Within PBE+D3(BJ), trigonal Cd₆SeSTe₄ [P3] is found to have a polycrystalline longitudinal sound velocity of 3.347 km s⁻¹, an aggregate shear-wave velocity VS of 1.539 km s⁻¹ and a Debye characteristic temperature from elastic data of 162.4 K.
CrReO4 [P-43m] was studied in r²SCAN, where its polycrystalline longitudinal sound velocity equals 4.243 km s⁻¹, its aggregate shear-wave velocity VS equals 1.584 km s⁻¹ and its Debye characteristic temperature from elastic data equals 222.3 K.
Within PBEsol, monoclinic In₄Se₃S [Pm] is found to have a polycrystalline longitudinal sound velocity of 3.097 km s⁻¹, an aggregate shear-wave velocity VS of 1.789 km s⁻¹ and a Debye characteristic temperature from elastic data of 202.3 K.
monoclinic W₂PN₃ [Cm] was studied in PBEsol, where its polycrystalline longitudinal sound velocity equals 6.789 km s⁻¹, its aggregate shear-wave velocity VS equals 3.812 km s⁻¹ and its Debye characteristic temperature from elastic data equals 570.0 K.
Within PBEsol, orthorhombic lithium bismuth antimonide (Li₉Bi₂Sb) [Immm] is found to have a polycrystalline longitudinal sound velocity of 3.712 km s⁻¹, an aggregate shear-wave velocity VS of 2.304 km s⁻¹ and a Debye characteristic temperature from elastic data of 289.0 K.
Within PET-OMAD-S (machine-learned potential), monoclinic AlGa₃PSb₃ [Pm] is found to have a polycrystalline longitudinal sound velocity of 4.308 km s⁻¹, an aggregate shear-wave velocity VS of 2.391 km s⁻¹ and a Debye characteristic temperature from elastic data of 266.4 K.
cubic indium monophosphide [F-43m] was studied in PBE, where its polycrystalline longitudinal sound velocity equals 4.707 km s⁻¹, its aggregate shear-wave velocity VS equals 2.618 km s⁻¹ and its Debye characteristic temperature from elastic data equals 291.4 K. In the lab, it shows a longitudinal speed of sound of 5.16 km/s, a transverse speed of sound of 3.08 km/s and a Debye temperature of 420 K (zincblende, 273 K, calorimetric).
cubic indium gallium antimonide (InGa₃Sb₄) [P-43m] was studied in PET-OMAD-S (machine-learned potential), where its polycrystalline longitudinal sound velocity equals 3.805 km s⁻¹, its aggregate shear-wave velocity VS equals 2.116 km s⁻¹ and its Debye characteristic temperature from elastic data equals 225.8 K.